PBEsol gives Pd on Pt's site at the 1/2⟨110⟩ 60° dislocation in Pt in Fm-3m (Burgers vector 1/2⟨110⟩, line along ⟨110⟩, glide plane (111), one defect per 8.3 Å of line) a shortest bond length of Pd at the dislocation core of 2.70 Å, a Löwdin atomic charge of Pd at the dislocation core of 0.16 e, a core-centre distance of the minimum-energy site of 2.6 Å and an excess Voronoi volume of its most stable site in the clean dislocation core of 7.4 %.